Crystal	Symmetry	Method	Mean Bader charge (Sr) [e]	Mean Bader charge (Ru) [e]	Mean Bader charge (O) [e]
monoclinic SrRu2O8	C2/c, monoclinic	r²SCAN	1.74	2.30	-0.79